Simulation summary

DFT-r2SCAN gives molybdic oxide (MoO$_3$) (space group #129) a G$_H$ of 75.70 GPa, a VRH Young's modulus of 185.8 GPa, a C$_{11}$ of 299.3 GPa, a C$_{12}$ of 151.5 GPa, a C$_{13}$ of 60.54 GPa and a C$_{44}$ of 44.49 GPa.
PET-MAD-S 1.6 (machine-learned potential) predicts that La$_4$AsTe$_3$ (space group #139) has a G$_H$ of 25.89 GPa, a VRH Young's modulus of 67.76 GPa, a C$_{11}$ of 148.4 GPa, a C$_{12}$ of 15.54 GPa, a C$_{13}$ of 17.90 GPa and a C$_{33}$ of 132.8 GPa.